Computed values

tetragonal Cr5Ir(110) surface (space group P4/mmm, No. 123), 8.0 Å film | GGA-PBEsol (remark: doubtful) | DOS within ~0.2 eV of EF 1.188 states/eV per atom | spin polarisation near the Fermi level 19.60 % | maximum local spin moment 1.595 μB
trigonal Fe3Co2Ni(11-20) surface (space group P3m1, No. 156), 3.7 Å film | GGA-PBEsol (remark: not the ground state) | DOS within ~0.2 eV of EF 1.194 states/eV per atom | spin polarisation near the Fermi level -65.09 % | maximum local spin moment 2.914 μB
Hf2Pd2Au, (001) slab, about 10 Å thick (on the ordered crystal's own axes), with Cu for the outermost Au | HSE | DOS within ~0.2 eV of EF 0.557 states/eV per atom
cubic TiFeCoGa(110) surface (space group F-43m, No. 216), 4.1 Å film | r²SCAN (remark: doubtful) | DOS within ~0.2 eV of EF 0.766 states/eV per atom | spin polarisation near the Fermi level -52.61 % | maximum local spin moment 2.357 μB
tetragonal Zr2RuZn(110) surface (space group P4/mmm, No. 123), 6.9 Å film | r²SCAN+D3(BJ)-ATM | DOS within ~0.2 eV of EF 0.696 states/eV per atom
Ta5Sn, (010) slab, about 14 Å thick ({110} on the underlying cubic axes), with W for the outermost Ta | optB88-vdW | DOS within ~0.2 eV of EF 0.799 states/eV per atom
V2Ga, (110) slab, about 11 Å thick | DFT-LDA | DOS within ~0.2 eV of EF 1.081 states/eV per atom | spin polarisation near the Fermi level -7.24 % | maximum local spin moment 0.643 μB
orthorhombic MoCoP(100) surface (space group Pnma, No. 62), 8.6 Å film | HISS | DOS within ~0.2 eV of EF 0.427 states/eV per atom
tetragonal Ti4TaN4(100) surface (space group I4/m, No. 87), 13.3 Å film | HISS | DOS within ~0.2 eV of EF 0.289 states/eV per atom
Pd3In (space group Pm-3m), (311) surface, 3.6 Å film | r²SCAN | DOS within ~0.2 eV of EF 0.785 states/eV per atom
hexagonal BaAuO2(11-20) surface (space group P63/mmc, No. 194), 6.3 Å film | WC (remark: doubtful: a missing or small moment may come from starting with too little spin, or none) | DOS within ~0.2 eV of EF 1.623 states/eV per atom
MgPd6Ga8, (10-11) slab, about 12 Å thick (on the ordered crystal's own axes), with Sn for the outermost Ga | mBEEF | DOS within ~0.2 eV of EF 0.330 states/eV per atom